Simulation summary

1. PdCuBe<sub>4</sub> [F-43m, no. 216], compare: mixture: BEEF-vdW energy of formation ΔE<sub>f</sub> at the BEEF-vdW level -0.265 eV/atom, formation energy uncertainty from the BEEF-vdW ensemble 0.051 eV/atom, spread of ΔE = E − E(competing-phase mixture) 10 meV atom⁻¹, proportion of ensemble members predicting it to be more stable than the competing-phase mixture 82 %
2. KNaSr<sub>2</sub>Ti<sub>2</sub>Ta<sub>2</sub>N<sub>8</sub> [Pm, no. 6]: DFT (r2SCAN) volumetric mass density 5.48 g cm⁻³, atomization energy per atom 5.62 eV/atom
3. MgTi<sub>4</sub>VC<sub>4</sub>N<sub>2</sub> [P-3m1, no. 164]: DFT (r2SCAN) formation energy from the elements -1.07 eV/atom
4. Gd<sub>2</sub>MgHfO<sub>6</sub> [P2<sub>1</sub>/c, no. 14]: r2SCAN, with HSE06's ε∞ static dielectric constant κ 22.2
5. Nd<sub>2</sub>Os<sub>3</sub>B<sub>5</sub>(100) surface [C2, no. 5]: DFT (r2SCAN) E<sub>surf</sub> 1.67 J m-2
6. LaAlSi(112) surface [I4<sub>1</sub>md, no. 109]: DFT (r2SCAN) (remark: on the Si side of (112), nearest to Al and Si) adsorption energy ΔE<sub>ads</sub> of H<sub>2</sub> dissociated into neighboring fragments, calculated with r2SCAN -0.74 eV
7. zinc silicon diphosphide [Pna2<sub>1</sub>, no. 33]: DFT (r2SCAN) net magnetization 0.00 μB/atom
8. CsPd2Pt4Si4 [I4/mmm], interstitial He: DFT (r2SCAN) ΔM<sub>tot</sub> of the cell on adding one He atom 0.00 Bohr magnetons